crystal & space group & case & theory & calculated bandgap [eV] \\
\hline
Ti$_{6}$C$_{2}$N(001) surface & P4$_{2}$/mnm & 9.2 Å film & HSE06 & 0.00 \\
V5Cr & Cmmm & - & HSE06 & 0.00 \\
ordered AlAs$_{0.5}$Sb$_{0.5}$(010) surface & R-3m & 5.7 Å film & HSE06 & 0.00 \\
In2Te & - & (110) film, about 12 Å thick, with Tl for the outermost In & HISS & 0.00 \\
Co$_{3}$FeGe(001) surface & Cmcm & 7.9 Å film & HSE03 & 0.00 \\
PtY$_{5}$Te$_{4}$(110) surface & I4/mmm & 11.9 Å film & HSE06 & 0.00 \\
LaZn2In & - & (001) film, about 8 Å thick (on the ordered crystal's own axes), with Sn for the outermost In & vdW-DF2 & 0.00 \\
TiNbVSn & F-43m & - & PBEsol+DMFT & 0.00 \\
Zn$_{4}$Ag(001) surface & C2/m & 16.5 Å film & r²SCAN+SOC & 0.00 \\
LaSrTeSe & R3m & - & HSE06 & 0.00 \\
BiBaS$_{2}$F(101) surface & P4/nmm & 11.8 Å film & PBEsol & 0.18 \\
ordered Ta$_{0.8}$Nb$_{0.2}$W(101) surface & P4/mmm & 9.4 Å film & HSE06 & 0.00 \\
BaTeI & Immm & (010) surface, 6.5 Å film & HSE06 & 2.79 \\
CdO & - & thin film exposing the (110) face, about 11 Å thick, with Zn for the outermost Cd & HSE03 & 1.49 \\
Sn$_{3}$TaTe$_{4}$S$_{2}$Se$_{2}$ & Pm & - & HSE06 & 0.00 \\
MnAl & - & (100) film, about 8 Å thick (on the ordered crystal's own axes), with Ga for the outermost Al & LDA & 0.00 \\